Simulation summary

Compound; Symmetry; Case; Method; Computed energy gap [eV]; experimental value
Y2Rh4AlGa3; Amm2; -; vdW-DF3-opt2; 0.0; -
ordered Sc0.5Ga0.5N; Pmn2_1, #31; fixed ScInN2 cell; HSE; 2.9; -
SnGe2SiO8; Cmmm, #65; -; HSE; 3.8; -
Ta4MoPd; P4/mmm; -; HSE; 0.0; -
Sc2MnAgC; P4/mmm, #123; +1.5% [001] uniaxial strain; HSE; 0.0; -
BaMoO4; P2_1/m, #11; -; LDA; 4.2; BaMoO4 (scheelite, I41/a): optical gap 4.47 eV (powder, ball-milled 30 min at 850 rpm, crystallite size 27 nm, UV-Vis absorption)
GeSi2; I4_1/amd, #141; -; TASK; 0.9; -
ordered MgS0.5Se0.5; R-3m, #166; -0.5% equibiaxial strain in (0001); r²SCAN; 2.6; -
ordered Mg0.5Cd0.5As2; F222, #22; superlattice with a 1 + 1 repeat; HSE; 1.6; -
SrPbO2; Pmmn, #59; -; PBEsol+D3; 1.2; -
2H-SiC; -; -; GGA-PBEsol; 2.1; band gap 3.2 eV (2H)
ZrAl2Si2; P-3m1, #164; -; HSE; 0.0; -
HfZr2S3Se3; P3m1, #156; -; HSE06+D3(BJ); 1.0; -
In2Ga4PSb5; P3m1, #156; -; vdW-DF3-opt2; 0.0; -
ordered AlAs0.2Sb0.8; I-4, #82; pressurized to 0.5 GPa; HSE; 1.8; -
Rb3K2AgBi2; R-3m; -; revPBE0; 1.2; -